First-principles data

formula  space group  functional  Ni-site bond length averaged over the 14 nearest neighbours [Å]
Nb4 Ni1  C2/m  DFT (r2SCAN)  2.948